Compound, Space group, System, Method, Energy relative to the unstrained cell [meV/atom], "Mean in-plane stress, positive in tension [GPa]"
rhombohedral PbCdSe2, No. 166, "biaxial ε∥ = -1.5%, (0001) plane", r²SCAN, 3.386, -1.408
trigonal ordered CrW0.5Mo0.5N2, No. 156, "-3% (0001) biaxial strain, out-of-plane dimension fixed", SevenNet-l3i5 (machine-learned potential), 43.84, -26.47